Simulation summary

We ran r2SCAN meta-GGA on the (010) surface of NdNbO4 in C2/c (ending in 2 O over Nd) and found that its surface energy γ is 0.8 J/m^2.
When SnGe3Te4(001) surface in Pmmm (outermost layer a half layer of SnTe, subsurface GeTe) is calculated with r²SCAN+rVV10, the surface energy γ is 0.5 J/m^2.